When F-43m InP with [Se_P] = 1.2×10²¹ cm⁻³ (6.25% of P sites) (neutral dopant repeated periodically, cell clamped at the dopant-free r2SCAN+rVV10 lattice, SO coupling ignored) is calculated with LAK on r2SCAN geometries (remark: the same calculation in HSE06 missed its lab check; the sampled k-points may miss some valleys), the rise of the absorption edge (undoped host with as many electrons in jellium) is 0.997 eV, the optical effective mass (undoped host with as many electrons in jellium) is 0.326 m_e and the unscreened plasma energy (undoped host with as many electrons in jellium) is 2.28 eV. When a surface Al atom (bonded to 3 N, and to N of the adsorbate; 0.1 Å above the adsorbate-free surface's top heavy atom) beside intact adsorbed SiMe3(NMe2) on bare (10-10) face of AlN (adsorbed at a surface density of 1.08 × 10¹⁴ per cm²) is calculated with PBEsol ΔSCF on r2SCAN+rVV10 geometries (remark: its lab check passed, but had no case like this; its calibration, in a metal, may not carry over; at best metastable, as a reacted form is lower), the core-level Al 2p3/2 binding energy (from the vacuum level of the adsorbate-free surface, calibrated to one measured line) is 77.84 eV. When a V_N-H_i pair in h-BN in P63/mmc (at the measured lattice, charge +1, spin 1/2, about Cs symmetry, nucleus: B with 1 H at 1.22 Å and 2 N at 1.42 Å, 2.77 Å from the atom with the most spin) is calculated with r2SCAN on HSE06 geometries (remark: this charge is never the stable one), the quadrupole coupling eQVzz/h of ¹¹B is 4.11 MHz and the net spin on the atom (in its Voronoi cell) is 0.058 electrons. When substitutional W on one Si site 2.7 Å below the Si-terminated IrSi(011) surface (c > a > b cell setting) is calculated with BEEF-vdW on rescaled rev-vdW-DF2 geometries (remark: the same calculation in rev-vdW-DF2 missed its lab check on pure metals; a whole plane shifted sideways, so it may depend on the slab's size), the substitution energy (W taken from solid W, Si returned to solid Si) is 2.02 eV.